Simulation summary

Task: estimate the B3LYP-D4/C-PCM with 12 explicit outer waters result for WO2(C2HO4)(C2O4)(OH)²⁻ (aq) (octahedral, singlet, ligand bound by 3 carboxyl O, protonated at carboxyl O; ligand, in any protonation state: oxalate).
Answer: W–O(ligand carboxyl) bond distance (mean) 2.169 Å, average W–O(oxo) bond length 1.744 Å, mean bond length ⟨W–OH⟩ 1.916 Å, number of hydrogen bonds donated to outer-sphere water molecules 0.00 and count of accepted hydrogen bonds from outer-sphere water 10

Q: What does DFT-HSE06 give for W on C's site in C [Fd-3m] (net spin 1 μB at charge +1 and 2 μB at charge 0)?
A: The offset ΔQ of the potential energy curve minima for charge states +1 and 0 is 0.34 amu^½ Å and the largest atomic displacement between the +1 and 0 charge states is 0.03 Å.

Q: What does rev-vdW-DF2 give for the band of the Hf-O stretch of O bonded to Ga and Hf (mixed with the Ga-O stretch of O bonded to Ga and Hf; one mode per cell) at the reacting site after the step Ga-O-H* + HfCl4 → Ga-O-HfCl3* + HCl (earlier: GaMe3 binds at O-H and loses Me as CH4, then H2O replaces the grafted group's Me with OH, releasing CH4 (twice)) on α-cristobalite SiO2(101) surface with 4.9 single silanol groups per nm² (1.6 nm² supercell) (remark: not checked against measurements; the product may have lower forms)?
A: The IR intensity per cell with the field normal to the surface is 130 km/mol.

Task: estimate the LAK on r2SCAN geometries result for an O atom (bonded to 4 Zn; 3.71 Å from the defect) at an O vacancy holding two H (charge +2; as one H on metal and a hydroxyl; the missing O was bonded to 1 Ga and 3 Zn; nearest metals Ga at 1.7 Å, Zn at 2.1 Å, Zn at 2.1 Å, Zn at 2.3 Å and Zn at 3.4 Å) in amorphous Ga-Zn oxide (Ga:Zn = 1:5) (remark: such values missed their lab check; a learned potential made the glass; the sign means little, as η is near 1).
Answer: C_Q(¹⁷O) -1.96 MHz

Q: What does DFT-HSE06 give for Ga at the Al site near the GaN(0001) interface with Al2O3 on top (4.9 Å into the amorphous Al2O3 from interface 2, the N face, (000-1), of GaN against Al2O3, at a site bonded to 5 O, Fermi level at the VBM of GaN, against α-Ga and fcc Al) (remark: one site in one model; includes a wider rearrangement of the stack; a hybrid's energy for a metal is a doubtful reference; not checked against measurements)?
A: The ΔEf, charge state -1 is 8.27 eV.

Task: estimate the rev-vdW-DF2//r2SCAN+rVV10 result for the etch step CF3I(g) → CF3 (on 1 O and 1 Zr) + I (on 2 Zr), with the surface's O-Zr formed (CF3I breaking its C-I bond) on bare monoclinic ZrO2(001) (1.07 nm² cell) (remark: not checked against measurements; the surface is metastable, as it has a lower form).
Answer: initial-state adsorption energy E_ads (negative values indicate binding) -0.56 eV and energy of reaction, separated reactants to product -2.24 eV

Q: What does DFT-HSE06 give for Cr on Ga's site in zinc-blende GaP [F-43m] (charge 0, spin 3/2, about C3v symmetry, nucleus: P with 4 Ga at 2.35 to 2.36 Å, 5.9 Å from the atom with the most spin, mean of 3 alike)?
A: The integrated spin magnetization in the atom's Voronoi volume is 0.003 electrons, the s contribution to the site's PAW-sphere spin magnetisation is 0.001 electrons and the spin-up minus spin-down p occupation in the atom's PAW sphere is 0.001 electrons.

Q: What does DFT-r2SCAN give for the V_Zr-P_Si associate in zirconium silicate (ZrSiO4) [I4_1/amd] (charge -1, C1 symmetry, atom: the defect's O, with 1 O, 1 Si and 1 Zr as neighbours)?
A: The Einstein wavenumber ν̃_E in the stiffest direction with the remaining atoms held fixed is 696 cm^-1, the Einstein wavenumber along the intermediate principal axis (all other atoms fixed) is 610 cm^-1 and the lowest principal Einstein frequency of the atom with the rest of the lattice held fixed is 317 cm^-1.

Q: What does PBEsol with spin-orbit coupling give for 1L AlGaSe3 (α-In2Se3 prototype, bottom→top Se-Al-Se-Ga-Se) (reversed polarity (4-fold metal at top), cell clamped to the polar one (4-fold metal at bottom)) (remark: not checked against measurements)?
A: The vacuum-aligned VBM at Γ (upper-side vacuum) is -4.825 eV and the Γ-valley conduction band edge Ec relative to the vacuum level on the upper side is -3.693 eV.

Task: estimate the r2SCAN+rVV10 result for the etch step *AsH2 + *AsH → *As + AsH3(g) (AsH3 forming from AsH2 and a neighbouring AsH; once the site has reacted with 3 HCl) on clean In0.5Ga0.5As(110) surface (1.46 nm² supercell) (remark: the alloy is an ordered stand-in; the saddle covers only a later part of the step).
Answer: dipole change Δμ per cell along the outward surface normal (TS minus starting surface) 0.01 e Å

Q: What does RPBE//rev-vdW-DF2 give for the elementary step SiI3OH* + * → SiI3* + OH* on Si-terminated Mo5Si3(110) (remark: the path may rise further; only an estimate, as no saddle converged)?
A: The transition-state energy relative to the gas-phase reactant is 0.42 eV.

Q: What does DD-PBE0 give for interstitial H in amorphous In-W-O with an In/W atomic ratio of 5/1 (averaged over sites) (remark: a learned potential made the glass; not checked against measurements)?
A: The hydride-to-hydroxyl conversion energy at charge -1 with two electrons trapped beside the OH is -0.80 eV.

Q: What does DFT-HSE06 give for a dangling bond on an As atom bonded to two Ga and one Al, close to the interface of As-terminated GaAs(001) with Al2O3 (1.0 Å into the GaAs from interface 2, the lower As-terminated (001) face of GaAs against Al2O3, total charge +1, reaction: among the atoms of As-H, a step that breaks As-H and forms As-H and As-As) (remark: one path at one site in one model; not checked against measurements)?
A: The energy of the initial state relative to the neutral passivated site alone and a hole at the valence edge of GaAs is -0.11 eV.

Q: What does DFT-r2SCAN give for an O atom (bonded to 3 Ga and 1 Zn; to 2 Ga and 1 Zn without the defect; 3.33 Å from the defect) at an O vacancy holding one H (charge +1; as H on metal; the missing O was bonded to 1 In, 1 Ga and 1 Zn; nearest metals Ga at 1.9 Å, In at 2.2 Å, Zn at 2.2 Å, Ga at 3.4 Å and Ga at 3.6 Å) in amorphous In-Ga-Zn oxide (In:Ga:Zn = 1:4:1) (remark: not checked against measurements; a learned potential made the glass; without the cell's charged background, about 0.2 eV higher per unit of positive charge; with the core hole its sign may differ)?
A: The initial-state ΔBE(O 1s) vs. the O mean in the defect-free film is 0.60 eV and the ΔEB(O 1s, initial state) with respect to the same site in the defect-free cell is 0.42 eV.

Q: What does r2SCAN+rVV10 give for the etch step (*Ge)SiH3 + HF(g) → *GeH + SiH3F(g) (HF breaking the last Si-Ge back bond) on H/Ge(111) at a coverage of one H on every top-layer Ge atom (1.25 nm² supercell) (remark: its k-points omit Γ, so the gap may be too wide)?
A: The energy of the highest occupied state of the initial slab, referenced to vacuum is -4.67 eV, the lowest unoccupied orbital energy of the initial slab on the absolute vacuum scale is -3.19 eV and the highest occupied energy level of the slab relative to vacuum after the reaction step and removal of any gaseous product is -4.69 eV.

Task: estimate the LAK on r2SCAN geometries result for zirconium-doped Zn2SnO4 (P4122) (Zr on 6.25% of Sn sites, 7.7 × 10²⁰ Zr atoms per cm³) (periodic neutral impurities, r2SCAN lattice of the undoped host, spin-orbit coupling neglected) (remark: not checked against measurements).
Answer: number of free carriers per dopant atom in the host bands 0.00

Q: What does DFT-HSE06 give for Y on Hf's site next to interstitial H in HfSiO4 [I41/amd] (charge -1, spin 1/2, about C1 symmetry, nucleus: O with 1 Si at 1.64 Å and 2 Hf at 2.12 to 2.28 Å, 2.02 Å from the atom with the most spin) (remark: this charge is never the stable one)?
A: The spin-up minus spin-down p occupation in the atom's PAW sphere is 0.063 electrons.

Q: What does DFT-HSE06 give for an added O atom (bonded to 1 Ga at 1.88 Å and 2 In at 2.15 to 2.16 Å; 6.4 Å into the amorphous InGaZnO4 from the interface) at interstitial O (charge -2; 6.4 Å into the amorphous InGaZnO4 from the interface) in a stack of amorphous InGaZnO4 with an amorphous Al2O3 overlayer (remark: one small model of the interface; includes a wider rearrangement of the stack)?
A: The IAO atomic charge of oxygen in the electronic ground state is -0.83 e.

Q: What does ωB97X-D3(BJ) give for the pre-reactive complex of the gas-phase protonolysis reaction CrO2Cl2 + HN(CH3)2 -> CrO2(N(CH3)2)Cl + HCl (2S+1 = 1)?
A: The S_rel (298 K, 1 bar, separated reactants as zero) is -173.7 J/(mol K) and the Hirshfeld group charge Q of the atoms originating from the first reactant is -0.30 e.

Q: What does DFT-r2SCAN give for the C_O defect in zinc oxide (ZnO) (spin-polarized, total moment 0 μB at charge state +4 and 1 μB at charge state +3) (remark: the same atoms are lower as another defect; one charge is never the lowest (negative U); an unsure charge correction; from an extrapolated curve; such barriers missed their lab check, and real ones can be far lower)?
A: The classical electron capture barrier at charge +4 from the configuration coordinate diagram is 0.00 eV, the Marcus activation energy for electron capture by the defect in charge state +4 is 0.00 eV and the hole capture barrier from Marcus theory (initial charge state +3) is 0.11 eV.

Task: estimate the r2SCAN ΔSCF result for an O atom (neighbours Zn at 1.96 Å (which has 4 O), Zn at 2.01 Å (5 O), Zn at 2.06 Å (5 O), In at 2.11 Å (4 O); 2.49 Å from the defect) at interstitial H (charge -1; as H on metal; nearest metals Zn at 1.7 Å, In at 1.9 Å, Zn at 2.7 Å, Zn at 2.8 Å and Zn at 3.0 Å) in amorphous In-Zn oxide (In:Zn = 1:5) (remark: not checked against measurements; a learned potential made the glass; usually not the lowest form at this charge; includes a lasting rearrangement of the glass; without the cell's charged background, about 0.2 eV higher per unit of positive charge).
Answer: O 1s core-level binding energy shift relative to the O average in the defect-free film -0.45 eV

Q: What does r2SCAN+rVV10//rev-vdW-DF2 give for SiH2Cl2 adsorbed on Si-terminated NbSi2(10-12) precovered with 6.5 Br per nm² (1.53 nm² cell) (remark: the same calculation in rev-vdW-DF2 missed its lab check on clean surfaces; the surface itself rearranges; an adsorbed state may be short-lived)?
A: The binding energy to the surface (negative if bound) is -0.37 eV.

Q: What does DFT-r2SCAN give for the Ag_Al defect in zinc-blende aluminum phosphide (remark: the spin is unsure)?
A: The unpaired electron number in the q = +1 state is 3, the unpaired electron number in the q = -1 state is 1, the unpaired electron number in the q = -2 state is 0.0 and the local magnetic moment on the Ag atom in charge state +1, within its PAW sphere is 0.34 μB.

Task: estimate the DD-PBE0 on HSE06 geometries result for Al on Zr's site next to W on Hf's site in HfZrO4 [Pc] (polar orthorhombic phase, Hf and Zr in alternate (001) planes, charge -2, spin 3/2, about C1 symmetry, nucleus: Zr with 7 O at 2.05 to 2.24 Å, 3.42 Å from the atom with the most spin) (remark: hardly checked against measurements for such a metal; the isotropic part lacks core polarization).
Answer: ⁹¹Zr dipolar hyperfine term T (A∥ = a_iso + 2T) 0.29 MHz